1. tetragonal CoRbC4O4 [I-4], keeping the CsCoC4O4 lattice: HSE06 hybrid DFT theoretical bandgap energy 4.96 eV
2. hexagonal InIr2Y [P63/mmc], uniaxial strain ∥ [1-100]: +1.5%: MS-B86bl (remark: doubtful: the average over energy may be far from the value at the Fermi level itself, and can even change the other way) N(E) within ~0.2 eV of EF 1.003 states/eV per atom
3. hexagonal Ni2Pd3Ba [P6/mmm]: DFT (PBEsol) elastic constant C33 217.5 GPa, elastic constant C44 61.45 GPa, isotropic Poisson ratio (VRH) 0.322, isotropic aggregate VP 4.528 km/s, transverse elastic wave velocity in the polycrystal 2.318 km/s, Debye temperature from elastic wave velocities 300.4 K
4. SrCoInO6 [P-31c]: PET-OMat-S (machine-learned potential) (remark: without LO-TO splitting) highest Γ-point phonon frequency 562 cm⁻¹
5. cubic Ag3AsSe4 [P-43m]: DFT (PBEsol) lowest Γ-point phonon frequency excluding acoustic modes (imaginary reported as negative) 21.86 cm⁻¹
6. NaHSe [P4mm]: M06-HF extinction coefficient k at 589 nm 0.000, extinction coefficient k at 193 nm 0.000
7. hexagonal Ni5Cd [P-62m]: WC net magnetization 0.36 μB per atom
8. orthorhombic Ti2CaBaO6 [Pmm2], biaxially strained by -2.4% in the (100) plane: DFT (PBEsol) elastic strain energy 11.99 meV/atom, average of the two in-plane principal stresses (tension taken as positive) -7.291 GPa